According to DFT-PBEsol, CsKScInCl₆ (R3, No. 146) has a calculated band gap Eg of 2.64 eV.
At the AM05 level, Ti₂Ru₃Al (P4/mmm, No. 123) (+2.4% isotropic strain within the (001) plane) shows an average volume per atom of 14.2 Å³/atom.